* melt-quenched amorphous InGaZnO4 (quench rate 3 K/ps), O atom (bonded to 1 In, 1 Ga and 1 Zn; 3.53 Å from the defect) at interstitial H (charge -1; as a hydroxyl; nearest metals Ga at 2.4 Å, Zn at 2.4 Å, In at 2.5 Å, In at 2.8 Å and Ga at 3.3 Å): DFT-r2SCAN (remark: not checked against measurements; a learned potential made the glass; it may ionize in a larger cell; metals trap two of the electrons, and in HSE06 such forms are almost never as stable as charge +1; includes a lasting rearrangement of the glass; without the cell's charged background, about 0.2 eV higher per unit of positive charge; with the core hole its sign may differ) initial-state oxygen 1s core-electron binding energy minus its mean value in the film without defects -0.45 eV, initial-state ΔBE(O 1s) vs. the same atom without the defect 0.03 eV
* amorphous oxide of In and Ga in the atomic ratio 1:5, O atom (bonded to 1 In and 2 Ga; 2.89 Å from the defect) at an O vacancy (charge 0; the missing O was bonded to 3 Ga; nearest metals Ga at 1.4 Å, Ga at 1.6 Å, Ga at 2.8 Å, Ga at 3.2 Å and Ga at 3.4 Å): DFT-r2SCAN (remark: not checked against measurements; a learned potential made the glass; with the core hole its sign may differ) initial-state oxygen 1s core-electron binding energy minus its mean value in the film without defects -0.60 eV, initial-state ΔBE(O 1s) vs. the same atom without the defect -0.18 eV
* amorphous multicomponent oxide with In, Ga and Zn cations in a mole ratio of 2:3:1, O atom (bonded to 1 In and 2 Ga; 3.48 Å from the defect) at an O vacancy (charge 0; the missing O was bonded to 2 In, 1 Ga and 1 Zn; nearest metals Zn at 1.4 Å, In at 1.8 Å, In at 2.3 Å, Ga at 2.7 Å and Ga at 3.8 Å): DFT-r2SCAN (remark: not checked against measurements; a learned potential made the glass; with the core hole its sign may differ) initial-state oxygen 1s core-electron binding energy minus its mean value in the film without defects -0.18 eV, initial-state ΔBE(O 1s) vs. the same atom without the defect -0.39 eV
* amorphous multicomponent oxide with In, Ga and Zn cations in a mole ratio of 1:4:1, O atom (bonded to 1 In and 2 Ga; 3.86 Å from the defect) at interstitial H (charge -1; as H on metal; nearest metals Ga at 1.8 Å, In at 1.9 Å, Ga at 2.8 Å, Ga at 3.0 Å and Zn at 3.2 Å): DFT-r2SCAN (remark: not checked against measurements; a learned potential made the glass; usually not the lowest form at this charge; without the cell's charged background, about 0.2 eV higher per unit of positive charge; with the core hole its sign may differ) initial-state oxygen 1s core-electron binding energy minus its mean value in the film without defects -0.29 eV, initial-state ΔBE(O 1s) vs. the same atom without the defect -0.09 eV
* amorphous Ga-Zn oxide (Ga:Zn = 1:2), O atom (bonded to 1 Ga and 3 Zn; 3.08 Å from the defect) at an O vacancy holding two H (charge 0; as two H on metals; the missing O was bonded to 4 Zn; nearest metals Zn at 1.6 Å, Zn at 1.8 Å, Zn at 2.3 Å, Zn at 2.6 Å and Zn at 3.4 Å): DFT-r2SCAN (remark: not checked against measurements; a learned potential made the glass; with the core hole its sign may differ) initial-state oxygen 1s core-electron binding energy minus its mean value in the film without defects 0.34 eV, initial-state ΔBE(O 1s) vs. the same atom without the defect -0.08 eV
* amorphous Ga-Zn oxide (Ga:Zn = 1:1), O atom (bonded to 3 Ga; 3.03 Å from the defect) at an O vacancy (charge 0; the missing O was bonded to 2 Ga and 1 Zn; nearest metals Ga at 1.5 Å, Ga at 1.6 Å, Zn at 2.3 Å, Zn at 3.3 Å and Ga at 3.6 Å): DFT-r2SCAN (remark: not checked against measurements; a learned potential made the glass; with the core hole its sign may differ) initial-state oxygen 1s core-electron binding energy minus its mean value in the film without defects 0.26 eV, initial-state ΔBE(O 1s) vs. the same atom without the defect -0.20 eV
* amorphous oxide of Ga and Zn in the atomic ratio 5:1, O atom (bonded to 3 Ga; 3.04 Å from the defect) at interstitial H (charge -1; as H on metal; nearest metals Zn at 1.6 Å, Ga at 1.7 Å, Ga at 3.0 Å, Ga at 3.1 Å and Ga at 3.6 Å): DFT-r2SCAN (remark: not checked against measurements; a learned potential made the glass; usually not the lowest form at this charge; without the cell's charged background, about 0.2 eV higher per unit of positive charge; with the core hole its sign may differ) initial-state oxygen 1s core-electron binding energy minus its mean value in the film without defects 0.52 eV, initial-state ΔBE(O 1s) vs. the same atom without the defect -0.24 eV
* amorphous oxide of In and Ga in the atomic ratio 3:1, O atom (bonded to 4 In; 3.44 Å from the defect) at an O vacancy (charge 0; the missing O was bonded to 3 In and 1 Ga; nearest metals In at 1.8 Å, In at 2.0 Å, Ga at 2.1 Å, In at 2.7 Å and Ga at 3.7 Å): DFT-r2SCAN (remark: not checked against measurements; a learned potential made the glass; it may ionize in a larger cell; with the core hole its sign may differ) initial-state oxygen 1s core-electron binding energy minus its mean value in the film without defects 0.08 eV, initial-state ΔBE(O 1s) vs. the same atom without the defect -0.06 eV